Calculated properties

Formula; Space group; Functional; Result; lab value
Fe2HfGe; Fm-3m; r²SCAN+rVV10; "smallest principal value of the conduction-band effective mass tensor 1.76 m0; maximum directional electron effective mass 1.76 m0; interband spacing to the next-higher band at the electron band edge 0.34 eV; minimum CB to CB+1 separation ΔE_min around the CBM 0.00 eV; energy of the lowest opposite-spin conduction state above the conduction band minimum 0.00 eV; mh* along the lightest direction 0.44 m0"; -
CaIn2SnN4; I-42m; r²SCAN; "smallest principal value of the conduction-band effective mass tensor 0.14 m0; maximum directional electron effective mass 0.15 m0; electron effective mass for density of states calculations 0.13 m0; interband spacing to the next-higher band at the electron band edge 2.66 eV; minimum CB to CB+1 separation ΔE_min around the CBM 2.58 eV; energy of the lowest opposite-spin conduction state above the conduction band minimum 0.00 eV"; -
monoclinic As2Se3; P21/c; r²SCAN+rVV10; "smallest principal value of the conduction-band effective mass tensor 0.54 m0; maximum directional electron effective mass 1.67 m0; interband spacing to the next-higher band at the electron band edge 0.44 eV; minimum CB to CB+1 separation ΔE_min around the CBM 0.00 eV; energy of the lowest opposite-spin conduction state above the conduction band minimum 0.00 eV; mh* along the lightest direction 0.35 m0"; As2Se3 (phase not stated): electron mass = 0.36 m_e
CsKS; F-43m; r²SCAN+rVV10; "smallest principal value of the conduction-band effective mass tensor 0.35 m0; maximum directional electron effective mass 0.35 m0; electron effective mass for density of states calculations 0.35 m0; interband spacing to the next-higher band at the electron band edge 1.29 eV; minimum CB to CB+1 separation ΔE_min around the CBM 1.20 eV; energy of the lowest opposite-spin conduction state above the conduction band minimum 0.00 eV"; -
WTeSe; P63mc; r²SCAN+rVV10; "smallest principal value of the conduction-band effective mass tensor 0.50 m0; maximum directional electron effective mass 0.50 m0; interband spacing to the next-higher band at the electron band edge 0.70 eV; minimum CB to CB+1 separation ΔE_min around the CBM 0.47 eV; energy of the lowest opposite-spin conduction state above the conduction band minimum 0.00 eV; mh* along the lightest direction 0.86 m0"; -
BiScO3 (bismuth scandate); R3c; r²SCAN+rVV10; "smallest principal value of the conduction-band effective mass tensor 0.58 m0; maximum directional electron effective mass 0.76 m0; interband spacing to the next-higher band at the electron band edge 1.05 eV; minimum CB to CB+1 separation ΔE_min around the CBM 0.83 eV; energy of the lowest opposite-spin conduction state above the conduction band minimum 0.00 eV; mh* along the lightest direction 2.71 m0"; -
Si6As8Se3; P31m; r²SCAN+D4; "smallest principal value of the conduction-band effective mass tensor 0.28 m0; maximum directional electron effective mass 0.99 m0; interband spacing to the next-higher band at the electron band edge 0.61 eV; minimum CB to CB+1 separation ΔE_min around the CBM 0.01 eV; energy of the lowest opposite-spin conduction state above the conduction band minimum 0.00 eV; mh* along the lightest direction 0.28 m0"; -
LiGa2SbTe2; I-4m2; r²SCAN+rVV10; "smallest principal value of the conduction-band effective mass tensor 0.11 m0; maximum directional electron effective mass 0.15 m0; interband spacing to the next-higher band at the electron band edge 1.09 eV; minimum CB to CB+1 separation ΔE_min around the CBM 1.01 eV; energy of the lowest opposite-spin conduction state above the conduction band minimum 0.00 eV; mh* along the lightest direction 0.42 m0"; -
orthorhombic BiSbSe3; Pnma; r²SCAN+rVV10; "smallest principal value of the conduction-band effective mass tensor 0.29 m0; maximum directional electron effective mass 0.67 m0; interband spacing to the next-higher band at the electron band edge 0.51 eV; minimum CB to CB+1 separation ΔE_min around the CBM 0.30 eV; energy of the lowest opposite-spin conduction state above the conduction band minimum 0.00 eV; mh* along the lightest direction 0.90 m0"; -
AlSi4C4N; R3m; r²SCAN+rVV10; "smallest principal value of the conduction-band effective mass tensor 0.32 m0; maximum directional electron effective mass 9.45 m0; interband spacing to the next-higher band at the electron band edge 0.95 eV; minimum CB to CB+1 separation ΔE_min around the CBM 0.85 eV; energy of the lowest opposite-spin conduction state above the conduction band minimum 0.00 eV; mh* along the lightest direction 0.85 m0"; -